- V5Ba5O14 in P-3m1, no. 164, Ta_V (site 2 of 3), on 1 of 5 sublattice sites: DFT-r2SCAN a-axis lattice constant 5.832 Å, lattice parameter c 12.04 Å, average distance from the dopant site to its 6 nearest neighbors 2.004 Å, relative variation of the volume per atom 2.131 %
- Pd5Se4 in P2_1/c, no. 14, S_Se (site 1 of 2), on 1 of 16 sublattice sites: DFT-PBEsol density of states within about 0.4 eV of the Fermi energy 0.437 states/eV per atom
- SrMgAg2In2 in P-3m1, (10-10) surface, 12.3 Å film: DFT-PBEsol density of states within about 0.2 eV of the Fermi energy 0.556 states/eV per atom
- In3RuY2 in P6_3/mmc, no. 194, (10-10) surface plane, 5.0 Å thick layer: DFT-PBEsol density of states within about 0.2 eV of the Fermi energy 0.770 states/eV per atom
- AlCuCaBa in R3m, no. 160, Vac_Al^{0}, 28-site supercell: DFT-r2SCAN average nearest-neighbor outward relaxation at the defect site 0.200 Å, largest host-atom relaxation distance 0.206 Å
- Ti3Pd3Ge2Si in P-62m, (10-10) surface, 5.7 Å film: HSEsol density of states within about 0.2 eV of the Fermi energy 0.592 states/eV per atom
- Ga3Cu11 in Pm, no. 6, Si_Ga (site 1 of 2), on 1 of 6 sublattice sites: DFT-r2SCAN density of states within about 0.4 eV of the Fermi energy 0.283 states/eV per atom
- BaPdZn2 in R3m: DFT-PBEsol calculated bandgap 0.00 eV
- Ga7P2As2Sb3 in P1, Al substituting for Ga (next to 4 Sb), 1 in 14: PET-OMat-S+D3(BJ) (machine-learned potential) ΔE_sub 0.09 eV
- Mn4GaC2As in P-6m2: DFT-PBEsol (remark: doubtful) formation enthalpy -0.16 eV/atom
- rutile-type RuO2, (100) surface plane, 6.7 Å thick layer: DFT-PBEsol surface energy σ 1.69 J/m2
- Cd4HgS3Te2 in Cm, neutral Hg-on-Te antisite (next to 3 Cd and 1 Hg), 30-atom cell, from the pure elements: mBEEF (remark: doubtful: it includes the strain energy of another functional's geometry) ΔE_f 1.92 eV
- Co3IrTe8 in C2/m, no. 12: DFT (LDA) density of states within about 0.4 eV of the Fermi energy 0.612 states/eV per atom
- MgAu2Zn in Immm: DFT-PBEsol a-axis lattice constant 4.478 Å, b-axis length 4.480 Å, lattice parameter c 6.449 Å, D_calc 12.42 g cm⁻³, average nearest-neighbor distance ⟨d_NN⟩ 2.758 Å, average nearest-neighbor distance around Au (CN = 12) 2.895 Å
- Y5TiN6 in C2/m: DFT-PBEsol (remark: without LO-TO splitting) highest phonon wavenumber at q = 0 (without LO–TO splitting) 584 cm⁻¹
- Ga2ZnAuSc4 in R-3m, no. 166, Vac_Sc^{0} (next to 3 Au, 4 Ga and 1 Zn), 32-site supercell: r2SCAN+D3(BJ)+SOC density of states within about 0.4 eV of the Fermi energy 0.574 states/eV per atom
- AgCuGeS3 in P1, no. 1: PET-OMAD-S (machine-learned potential) formation enthalpy -0.29 eV/atom
- Rb2OsO4 in I-42m: DFT (LDA) single-crystal elastic constant C44 0.47 GPa, Poisson's ratio (Voigt–Reuss–Hill average) 0.446, speed of sound (longitudinal, polycrystalline) 2.186 km/s, speed of sound (shear waves, polycrystal) 0.685 km/s, Debye temperature from elastic constants 82.40 K
- Li4Si2Se3S3 in P1, no. 1: PET-OMAD-S (machine-learned potential) speed of sound (shear waves, polycrystal) 2.147 km/s, Debye temperature from elastic constants 260.7 K
- Sb4Te4Se3S in P1: DFT-PBEsol cell volume per atom 28.9 Å³/atom
- CdInSbSe in R3m, (11-20) surface, 6.7 Å film: TASK ionization potential 5.23 eV
- CoAsS in Pmn2_1, no. 31, (010) surface plane, 13.6 Å thick layer: DFT-PBEsol density of states within about 0.2 eV of the Fermi energy 0.214 states/eV per atom
- Cr5W in C2/m, no. 12: DFT-PBEsol density of states within about 0.2 eV of the Fermi energy 0.683 states/eV per atom, polycrystalline shear modulus in the Voigt-Reuss-Hill approximation 129.6 GPa, Young's modulus E in the Hill approximation 337.7 GPa, Poisson's ratio (Voigt–Reuss–Hill average) 0.302, speed of sound (longitudinal, polycrystalline) 6.684 km/s, speed of sound (shear waves, polycrystal) 3.558 km/s
- beta-FeSi2, Ta_Fe (site 2 of 2), on 1 of 16 sublattice sites: MS-PBEl M_tot per cell 0.999 μB, highest spin magnetic moment among all atomic sites 0.409 μB
- double perovskite WCoCa2O6, Vac_W^{0}, 40 atoms per supercell, pure elements as reference: DFT-HSE06 (remark: doubtful: it includes the strain energy of another functional's geometry) ΔE_f 11.61 eV
- InCu4Ca in F-43m, no. 216: DFT (LDA) density of states within about 0.4 eV of the Fermi energy 0.421 states/eV per atom
- ScHf2Zn9, (100) film, about 8 Å thick (on the ordered crystal's own axes), with Ag for the outermost Zn: DFT-PBEsol density of states within about 0.2 eV of the Fermi energy 0.736 states/eV per atom
- Cu3Si2 in R-3m, no. 166: vdW-DF3-opt2 density of states within about 0.4 eV of the Fermi energy 0.284 states/eV per atom
- Ca2RhPdN in P4/mmm, neutral Pd vacancy, 40-atom cell: HISS (remark: doubtful: the average over energy may be far from the value at the Fermi level itself, and can even change the other way) density of states within about 0.4 eV of the Fermi energy 0.316 states/eV per atom
- La6In2O in Fm-3m, neutral In vacancy, 36-atom cell: DFT-r2SCAN density of states within about 0.4 eV of the Fermi energy 1.074 states/eV per atom
- Hg2CuTi-type CoMn2Ge, Ni_Ge, on 1 of 8 sublattice sites: DFT-r2SCAN (remark: doubtful) ΔE_sub -0.12 eV
- ilmenite-type SnZnO3, Cu_Sn, on 1 of 8 sublattice sites: r2SCAN+rVV10 M_tot per cell 1 μB, highest spin magnetic moment among all atomic sites 0.609 μB